First-principles data

[PBE+U] CoZnO2 in P3m1, #156, P3m1 order with 33% unlike pairs: largest spin moment on one atom = 2.762 μB